DFT results

crystal	system	theory	result
second intermediate along the pathway by which HF breaks the Hf–O bond of Hf(OH)₃-OHf(OH)₃ (a cluster representing HfO₂) in water	4 further explicit waters, etchant at 1 mol/L, a path on which the metal first binds the new group; at this point: with the bond whole and a new group other than water on the metal	B3LYP-D4/C-PCM	Hf-O distance (bond to the leaving group) 2.505 Å; Hf-F distance (new bond) 2.019 Å; angle between the new bond and the bond to the leaving group 82 degrees
hydrolysis TS of the Hf-O bond in the HfO₂ cluster model Hf(OH)₃-OHf(OH)₃, solvated in water	2 further explicit waters, in pure water, hydrolysis; at this point: Hf-O breaks	B3LYP-D4/C-PCM	Hf-O distance (bond to the leaving group) 3.234 Å; magnitude of the imaginary frequency 95 cm-1
second saddle point on the path by which F⁻ cleaves the Hf–O bond of the HfO₂ model compound HfF₃-OHf(OH)₃ in water	3 further explicit waters, etchant at 1 mol/L, a path on which the metal first binds the new group; at this point: Hf-O breaks	B3LYP-D4/C-PCM	Hf-O distance (bond to the leaving group) 3.253 Å; magnitude of the imaginary frequency 98 cm-1
gas-phase metathesis of Hf(CH₃O)₄ with SiH₃N(CH₃)₂ to form Hf(N(CH₃)₂)(CH₃O)₃ and SiH₃OCH₃	-	ωB97X-D3(BJ)	Hf-O distance (reacting bond in the first reactant) 1.93 Å; Hf-O Mayer bond order (reacting bond in the first reactant) 0.98; Hirshfeld charge on the Hf in the first reactant 0.88 e; Si-N distance (reacting bond in the second reactant) 1.72 Å; Si-N Mayer bond order (reacting bond in the second reactant) 1.11; Hirshfeld charge on the Si in the second reactant 0.34 e
third transition state for Hf–O bond cleavage in Hf(OH)₃-OHf(OH)₃ (HfO₂ cluster model) by HF in water	no further explicit waters, etchant at 1 mol/L, a path on which the metal first binds the new group; at this point: Hf-O breaks	B3LYP-D4/C-PCM	Hf-O distance (bond to the leaving group) 3.397 Å; magnitude of the imaginary frequency 85 cm-1